First-principles data

PET-MAD-S 1.6 (machine-learned potential) run on Mg3CdSSeTe2 (space group Cm) finished: bulk modulus K = 44 GPa
DFT (PBEsol) run on Nb₈TaW₃ (space group C2/m, monoclinic) finished: bulk modulus K = 211 GPa
DFT (PBEsol) run on Zn4Bi2IBr (space group I-4) finished: bulk modulus K = 30 GPa
PET-OMat-S+D3(BJ) (machine-learned potential) run on Li3Nb2VCo3Al3 (space group Imm2) finished: bulk modulus K = 150 GPa
PET-OMAD-S (machine-learned potential) run on Sc₃Ru₂Cd (space group P4/mmm, tetragonal) finished: bulk modulus K = 106 GPa
PET-MAD-S 1.6 (machine-learned potential) run on RhIn₂ (space group Fm3̄m, cubic) finished: bulk modulus K = 102 GPa
DFT (PBEsol) run on TiGeAs (space group P4/nmm, tetragonal) finished: bulk modulus K = 126 GPa
r2SCAN meta-GGA run on MgGe2HgTe4 (space group P2/m) finished: bulk modulus K = 51 GPa
PET-OMAD-S (machine-learned potential) run on GaVO₄ (space group Cmcm, orthorhombic) finished: bulk modulus K = 99 GPa
SevenNet-0 (machine-learned potential) run on Ca₂La₂Ag₂SeS₅ (space group Cm, monoclinic) finished: bulk modulus K = 47 GPa
PET-MAD-S 1.6 (machine-learned potential) run on TaNbAl₄ (space group F4̄3m, cubic) finished: bulk modulus K = 152 GPa
DFT (PBEsol) run on CsK2LiCl4 (space group Cmmm) finished: bulk modulus K = 19 GPa
DFT (PBEsol) run on TaW₂Ru (space group F4̄3m, cubic) finished: bulk modulus K = 296 GPa
DFT (PBEsol) run on MgCu2InGaS5 (space group Cm) finished: bulk modulus K = 75 GPa
EAM (force field) run on ZrPt₆Al (space group P4/mmm, tetragonal) finished: bulk modulus K = 186 GPa
SevenNet-l3i5 (machine-learned potential) run on Zr₂MoMg (space group P4/mmm, tetragonal) (remark: doubtful: it relaxed to a cell whose proportions differ from the given one's by over 8%) finished: bulk modulus K = 79 GPa
MACE-MPA-0 (machine-learned potential) run on ZrAsSe (space group Immm, orthorhombic) finished: bulk modulus K = 77 GPa
MACE-MPA-0 (machine-learned potential) run on Sr₂Li₃Al₄Si (space group P4̄m2, tetragonal) finished: bulk modulus K = 38 GPa
PET-OMAD-S (machine-learned potential) run on In4SbP3 (space group Pm-3m) finished: bulk modulus K = 72 GPa
DFT (PBEsol) run on NaPt₂Se₃ (space group R3̄m, rhombohedral) finished: bulk modulus K = 35 GPa
r2SCAN meta-GGA run on Pb₃Zn₂S₂Te₃ (space group Cm, monoclinic) finished: bulk modulus K = 23 GPa
DFT (PBEsol) run on Lu₂RuNi₃ (space group R3̄m, rhombohedral) finished: bulk modulus K = 159 GPa
r2SCAN meta-GGA run on EuRhGa (space group P4/nmm) finished: bulk modulus K = 54 GPa
DFT (PBEsol) run on Sc₂LaNi (space group P4mm, tetragonal) finished: bulk modulus K = 60 GPa